Task: estimate the r²SCAN result for TiTa$_{2}$W (Fm$\bar{3}$m).
Answer: electrons per atom (filled shells, Ti 3d) 2.9, band centre from the Fermi level (filled shells, Ti 3d) -1.32 eV, electrons per atom (filled shells, Ta 5d) 4.0, band centre from the Fermi level (filled shells, Ta 5d) -1.86 eV, electrons per atom (filled shells, W 5d) 5.1 and band centre from the Fermi level (filled shells, W 5d) -1.95 eV

Q: What does r²SCAN give for Nb$_{2}$MoRu (Fm$\bar{3}$m)?
A: The nearest neighbours (Nb–Mo) is 2.76 Å and the nearest neighbours (Nb–Ru) is 2.76 Å.

Q: What does r²SCAN give for PdPt$_{2}$Bi$_{2}$ (R$\bar{3}$m)?
A: The electrons per atom (filled shells, Bi 6p) is 3.1 and the band centre from the Fermi level (filled shells, Bi 6p) is -3.66 eV.

Task: estimate the r²SCAN result for TaNbNi (Ima2).
Answer: nearest neighbours (Ni–Ni) 2.42 Å, nearest neighbours (Nb–Ni) 2.63 Å and nearest neighbours (Ta–Ni) 2.63 Å

Q: What does HSE06 give for NaLiGa2Si4O12 (C2)?
A: The theoretical band gap is 6.5 eV.

Q: What does r²SCAN give for MnRhAu2 (I-4m2)?
A: The resistivity times mean free path along worst axis is 19.3 ×10⁻¹⁶ Ω m².

Q: What does r²SCAN + spin-orbit coupling give for VC10O6N3H8 (C2)?
A: The valence spin splitting is 0.00 meV and the conduction spin splitting is 1 meV.

Task: estimate the r²SCAN result for Sc$_{3}$InSe (P2$_{1}$/m).
Answer: mean Bader charge (Sc) 1.14 e, mean Bader charge (In) -1.72 e and mean Bader charge (Se) -1.70 e

Task: estimate the r²SCAN result for TiV$_{3}$Al$_{2}$ (P4/nmm).
Answer: plasma frequency 2.58 eV, rms Fermi velocity 2.77 ×10⁵ m/s, resistivity times mean free path 22.5 ×10⁻¹⁶ Ω m², lowest plasma frequency 0.51 eV, highest plasma frequency 3.14 eV and resistivity times mean free path along best axis 15.3 ×10⁻¹⁶ Ω m²

Task: estimate the r²SCAN result for ZrNi$_{4}$Ga (F$\bar{4}$3m).
Answer: electrons per atom (filled shells, Zr 4d) 3.2, band centre from the Fermi level (filled shells, Zr 4d) -3.15 eV, electrons per atom (filled shells, Ni 3d) 8.8, band centre from the Fermi level (filled shells, Ni 3d) -2.26 eV, electrons per atom (filled shells, Ga 4s) 1.3 and band centre from the Fermi level (filled shells, Ga 4s) -7.51 eV

Task: estimate the r²SCAN result for Hf$_{2}$ZrGe (Cmcm).
Answer: bulk modulus 125 GPa

Task: estimate the r²SCAN shifted to the HSE06 gap result for AgBS$_{2}$ (R3c).
Answer: onset of direct absorption at 1 per μm 3.08 eV, theoretical onset above band gap 0.05 eV, onset of direct absorption at 10 per μm 3.43 eV, direct absorption at 589 nm 0.00 per μm and efficiency of an ideal solar cell 0.5 μm thick by direct absorption 3.6 %

Task: estimate the r²SCAN result for InGa$_{6}$Al (P4/mmm).
Answer: permittivity at 633 nm (ε1) -60 and permittivity at 633 nm (ε2) 21

Q: What does r²SCAN+rVV10 give for Ca$_{6}$AuBi$_{5}$ (Cmmm)?
A: The states at the Fermi level is 0.42 per eV per atom.

Task: estimate the r²SCAN result for Co$_{4}$AlS$_{8}$ (F$\bar{4}$3m).
Answer: energy of formation -0.6 eV per atom

Q: What does r²SCAN shifted to the HSE06 gap + spin-orbit coupling give for NaTl(BF4)2 (P-3)?
A: The refractive index at 589 nm (across c) is 1.44 and the refractive index at 589 nm (along c) is 1.45.

Task: estimate the r²SCAN+U result for MnSc2SnO6 (R3).
Answer: Neel temperature 1.9 K, mean field temperature 4.5 K, Curie Weiss temperature -12 K, magnon bandwidth 0.86 meV, fastest magnon speed 0.51 km/s and slowest magnon speed 0.08 km/s

Q: What does r²SCAN give for Ta2CoRu5B2 (P4/mbm)?
A: The sizes of spin moments (with spin-orbit coupling, Co) is 2.36 μB and the net spin moment (with spin-orbit coupling) is 3.56 μB per formula unit.

Task: estimate the r²SCAN result for Ga$_{2}$AlN$_{3}$ (Imm2).
Answer: electrons per atom (filled shells, Ga 4s) 0.7, band centre from the valence band top (filled shells, Ga 4s) -7.05 eV, electrons per atom (filled shells, Ga 4p) 1.0, band centre from the valence band top (filled shells, Ga 4p) -3.07 eV, electrons per atom (filled shells, Al 3p) 0.8 and band centre from the valence band top (filled shells, Al 3p) -3.21 eV

Task: estimate the r²SCAN result for LiOsO3 (R-3c).
Answer: bulk over shear modulus 1.87, longitudinal sound speed 6.25 km/s, transverse sound speed 3.49 km/s, mean sound speed 3.89 km/s, Debye temperature 540 K and minimum lattice thermal conductivity 1.6 W/(m K)

Q: What does r²SCAN+rVV10 give for Ag$_{2}$InAlTe$_{4}$ (I$\bar{4}$)?
A: The electron density of states mass is 0.12 m_e, the effective density of conduction states at 300 K is 1e+18 per cm³, the distance to the next conduction band is 1.16 eV, the hole mass is 0.61 m_e, the hole density of states mass is 0.83 m_e and the effective density of valence states at 300 K is 1.9e+19 per cm³.

Task: estimate the r²SCAN+U+rVV10 result for Hg$_{3}$CrSe$_{2}$F$_{6}$ (P$\bar{3}$m1).
Answer: nearest neighbours (Cr–F) 1.83 Å and nearest neighbours (Hg–Se) 2.48 Å

Task: estimate the r²SCAN result for TiV$_{2}$C$_{2}$ (Immm).
Answer: mean Bader charge (Ti) 1.51 e, mean Bader charge (V) 1.18 e and mean Bader charge (C) -1.94 e

Q: What does r²SCAN give for InTaO4 (Pnc2)?
A: The electrons per atom (filled shells, In 5s) is 0.5, the band centre from the valence band top (filled shells, In 5s) is -4.85 eV, the electrons per atom (filled shells, In 5p) is 0.7, the band centre from the valence band top (filled shells, In 5p) is -3.27 eV, the electrons per atom (filled shells, Ta 5d) is 2.3 and the band centre from the valence band top (filled shells, Ta 5d) is -3.54 eV.